Al3NAs2 in I-4m2, (100) surface, 9.4 Å film by LDA (remark: doubtful: it includes the strain energy of another functional's geometry) -> γ_surf 0.77 J m-2
fcc copper, (110) surface plane, 7.6 Å thick film by PBE -> γ_surf 1.93 J m-2 [measured: Cu (Fm-3m): mean surface energy = 1.67 J/m² (solid-vapour, used for boundary data at 1065 C)]
ordered Ta0.5Nb0.5N in P-6m2, (11-20) surface plane, 7.3 Å thick film by SevenNet-0 (machine-learned potential) -> γ_surf 2.07 J m-2
FeCoPd2 in Pmmm, (110) surface, 6.6 Å film by r2SCAN (remark: doubtful: it includes the strain energy of another functional's geometry) -> γ_surf 1.70 J m-2